aminated monoclinic HfO2(001), with 3.8 bridging NH2 and 3.8 bridging OH per nm², then modified (NH2 replaced by Br: 2.8 per nm²), recoil ejection of Br from the surface, kick along the outward normal to the Br atom, which has 2 Br-Hf bonds to the surface and lies 0.15 Å below the highest atom, 1.06 nm² cell at 0 K by PBEsol on r2SCAN geometries (remark: not checked against measurements) => frozen-atom removal energy (to take neutral Br far away with every atom frozen) 5.00 eV
HBr/Si(100) at a coverage of 6.8 HBr per nm² (starting from the clean p(2×2) buckled-dimer surface), recoil ejection of SiHBr2 from the surface, kick along the outward normal to the group SiHBr2 as a whole, which has 1 Si-Si bond to the surface and whose Si lies 1.29 Å below the highest atom, 1.18 nm² cell at 0 K by DFT (r2SCAN) (remark: this method missed its lab check on differences between elements' cohesive energies) => frozen-atom removal energy (to take neutral SiHBr2 far away with every atom frozen) 2.68 eV